[transition-state theory on CCSD(T)//PBE0-D3(BJ)] gas-phase reaction ScCp3 + HF → ScCp2F + CpH (remark: not checked against measurements; the reactants first form a complex; the barrier from the reactants' complex may be much higher): log10 of the rate per molecule in s⁻¹ under 100 Pa of the co-reactant (400 °C) = 6.5
[transition-state theory on CCSD(T)//PBE0-D3(BJ)] gas-phase reaction WCl5 + H2O → WCl4(OH) + HCl (remark: not checked against measurements; spin-orbit coupling is treated only roughly; the barrier from the reactants' complex may be much higher): log10 of the rate per molecule in s⁻¹ under 100 Pa of the co-reactant (200 °C) = 1.1, log10 of the rate per molecule in s⁻¹ under 100 Pa of the co-reactant (300 °C) = 1.4, log10 of the rate per molecule in s⁻¹ under 100 Pa of the co-reactant (400 °C) = 1.7